DFT results

At the r2SCAN on r2SCAN+rVV10 geometries level, a Pca2_1 Hf0.5Zr0.5O2 (100) slab in vacuum (6 cation layers) (polar axis c, Hf and Zr in alternate planes, 1×2 cell, bare, doped with 1 N for O and 1 F for O per 51 Å² cell, dopants in the second cation layer at the face with the lower vacuum level before doping) (remark: the same calculation in r2SCAN+rVV10 missed its lab check; the doped film is only metastable; the doped film is only metastable with the dopants in the middle) shows a segregation energy relative to dopants at the film center (negative when segregation is favored) of -0.076 eV per N.